First-principles data

1. BaPtGa3 [I4mm]: DFT-PBEsol V/N 21 Å³ per atom